formula & space group & functional & remark & total energy per atom referenced to the 2H (trigonal prismatic) polymorph [meV per atom] \\
\hline
Td-WSe2 & Pmn2_1 & HSE06+D3(BJ) & doubtful: it includes the strain energy of another functional's geometry & 128.8 \\